DFT results

[r²SCAN ΔSCF on r²SCAN+rVV10 geometries] hydroxylated (-111) face of monoclinic-phase ZrO₂ bearing 4.5 bridging OH groups per square nanometer, surface Zr atom (bonded to 6 O, and to Cl of the adsorbate; 1.6 Å below the adsorbate-free surface's top heavy atom; one of 2 alike) beside the adsorbed product of the step O-H* + SiCl4 → O-SiCl3* + HCl, coverage 0.75 per nm² (remark: its lab check passed, but had no case like this; its calibration, in a metal, may not carry over; the product may have lower forms; less sure for a transition metal in a compound): Zr 3d5/2 binding energy (referenced to the vacuum level of the adsorbate-free surface, calibrated to one measured line) = 186.09 eV